Calculated properties

C1 Mg2 Y6 (space group C2/m) was studied in r2SCAN, where its density of states within about 0.2 eV of the Fermi level equals 0.659 states/eV per atom.